At the r²SCAN+rVV10 level, potassium μ-oxo-bis(pentachlororuthenate(IV)) in I4/mmm, no. 139 shows an electron mass (in the ab plane) of 31 m_e and an electron mass (along c) of 10 m_e.
According to r2SCAN meta-GGA, BaLu2PdO5 in P4/mbm, no. 127 has an electron mass (in the ab plane) of 7.6 m_e and an electron mass (along c) of 1.2 m_e.
According to r²SCAN+rVV10, Fr2Pd3Te4 in Fmmm has an electron mass (along a) of 0.47 m_e, an electron mass (along c) of 0.90 m_e and an electron mass (along b) of 1.0 m_e.
According to r2SCAN meta-GGA, Ta2RuPtSn2 in I-42d has an electron mass (in the ab plane) of 0.34 m_e and an electron mass (along c) of 0.32 m_e.